DFT results

formula & symmetry & functional & compression modulus [GPa] \\
\hline
Mg2V5O8 & P42/mmc & r2SCAN+U & 189 \\
PdV4O9 & P4/n & r2SCAN+U & 68 \\